r²SCAN predicts that the (001) surface of AlV2O4 [I41/amd] (ending in half a plane of V2O4 over Al) has a scalar surface stress ½ Tr f (positive if tensile) of -0.4 N/m.